Formula; Space group; System; Functional; Remark; Formation energy [eV]
Nb3Fe7CoAl; P3m1, trigonal; neutral Co_Fe (next to 6 Fe), 36-atom cell, μ_i = μ_i(pure element); PBEsol; not the ground state; -0.03
SrCu2Al3; Cmcm, orthorhombic; neutral Cu_i, 24-atom cell, μ_i = μ_i(pure element); optB88-vdW; doubtful: it includes the strain energy of another functional's geometry; 1.47
Mg7TiH16; Fm-3m, cubic; neutral Ti_i, 24-atom cell, μ_i = μ_i(pure element); PBEsol; -; 0.56
Fe5GaAl2; I4/mmm, tetragonal; neutral V_Fe (next to 4 Al, 2 Fe and 2 Ga), 32-atom cell, μ_i = μ_i(pure element); r2SCAN; doubtful: it relaxed to a cell whose proportions differ from the given one's by over 8%; 0.75
La2MnAu3Ge4; P-4m2; neutral Au-on-Ge antisite (site 2 of 3), 30-atom cell, from the pure elements; SevenNet-l3i5 (machine-learned potential); -; 0.00
YbNi2; Fd-3m, cubic; neutral V_Ni, Yb-rich limit, 24-atom supercell; PBEsol; doubtful; 1.38
MgHf12Al3; P4/mmm, tetragonal; neutral V_Hf (site 2 of 5), 32-atom cell, μ_i = μ_i(pure element); PET-MAD-S 1.6 (machine-learned potential); -; 2.21
Zr2N; P-3m1, trigonal; neutral V_Zr, N-rich limit, 27-atom supercell; PBEsol; -; 1.80